orthorhombic FeZr2Sc (space group Immm) by r2SCAN → dNN(Zr–Fe) 2.60 Å, dNN(Sc–Fe) 2.96 Å
rhombohedral Ir8MgY3 (space group R3m) by r2SCAN → Y 4d projected DOS at the Fermi level (states/eV per Y atom) 0.53, Ir 5d projected DOS at the Fermi level (states/eV per Ir atom) 0.91